Simulation summary

According to r2SCANh, MgCN₂ (R3̄m) has a calculated band gap of 5.07 eV.

According to DFT-PBE, KInTe₂ (I4/mcm) has a calculated band gap of 1.00 eV.